DFT results

face-centered cubic platinum by PBE+SOC -> density of states within about 0.2 eV of the Fermi level 1.590 states/eV per atom, mean Fermi velocity 4.027 10⁵ m/s
Pt2GeSi in P21/m, under biaxial strain of +3% in the (010) plane by AM05 -> density of states within about 0.2 eV of the Fermi level 0.277 states/eV per atom
ThV2H2 in P6/mmm, in the ThCu2H2 lattice by r2SCAN meta-GGA -> density of states within about 0.2 eV of the Fermi level 0.915 states/eV per atom
SnZrWTe6 in P3m1 by r2SCAN+rVV10 -> density of states within about 0.2 eV of the Fermi level 0.452 states/eV per atom